{"compound": "TaNbCSe2", "space_group": "#8", "method": "r2SCAN+D3(BJ)", "atomic volume [Å³ per atom]": 17}
{"compound": "cubic barium disilicide", "system": "Be substitutional on Si (Be_Si), 12.5% Be doping", "method": "MS0", "theoretical E_LUMO − E_HOMO [eV]": 0.000}
{"compound": "YSnSe2O", "space_group": "#129", "system": "neutral Se-on-Sn antisite defect (Se_Sn), 30-atom simulation cell", "method": "rVV10", "remark": "doubtful", "density of states N(E) averaged over approximately EF ± 0.4 eV [states/eV per atom]": 0.231}
{"compound": "Sn3Br2I4", "space_group": "#164", "system": "neutral vacancy on the I sublattice (V_I) (site 2 of 2), 36-atom simulation cell", "method": "rVV10", "remark": "doubtful: the moment doesn't fit the electron count, so bands are partly filled on this k-mesh", "theoretical largest Eg near the Fermi energy [eV]": 0.656, "theoretical E_LUMO − E_HOMO [eV]": 0.000}
{"compound": "Mo2V2Se7Te", "space_group": "#8", "method": "r2SCAN+rVV10", "density of states N(E) averaged over approximately EF ± 0.4 eV [states/eV per atom]": 0.161, "near-EF spin polarization [%]": 2.81, "highest spin magnetic moment among all atomic sites [Bohr magnetons]": 1.210}
{"compound": "LuBiO4", "space_group": "#15", "system": "(010) facet, film thickness 10.9 Å", "method": "PBEsol+D3(BJ)", "E_vac − E_CBM [eV]": 6.1}
{"compound": "Mn3Ni", "space_group": "P63/mmc", "method": "r2SCAN meta-GGA", "atomic volume [Å³ per atom]": 10}
{"compound": "BaMg2LaCo", "space_group": "#123", "system": "neutral La-on-Mg antisite defect (La_Mg), 30-atom supercell, elemental reference states", "method": "HSE06 hybrid DFT", "remark": "doubtful: it includes the strain energy of another functional's geometry", "formation energy [eV]": 0.7}